Simulation summary

| compound | symmetry | system | theory | remark | site spin magnetisation (Voronoi-cell integration) [electrons] |
|---|---|---|---|---|---|
| 4H-carborundum | - | Mg_Si-P_Si complex, 4H polytype, charge +1, spin 1, on the quasi-cubic site of Si and the quasi-cubic site of Si, about C1 symmetry, nucleus: Si with 4 C at 1.85 to 1.89 Å, 3.77 Å from the atom with the most spin | r2SCAN on HSE06 geometries | - | -0.001 |
| polar orthorhombic hafnium(IV) oxide | Pca21 | Y_Hf-V_O complex, charge 0, spin 1/2, on the O site with 3 Hf at a mean 2.10 Å, about C1 symmetry, nucleus: Hf with 6 O at 2.03 to 2.20 Å, with the most spin | DD-PBE0 on HSE06 geometries | the electron may be partly the host's own | 0.240 |